GeSb4Se4 in P-3m1 by r2SCAN+rVV10 -> solar absorptance of an opaque sample 43 %, luminous transmittance T_lum for a 10 nm thin film 10 %, spectral extent of optical hyperbolicity 0.00 eV, average interband ε₂ between 800 and 2500 nm 18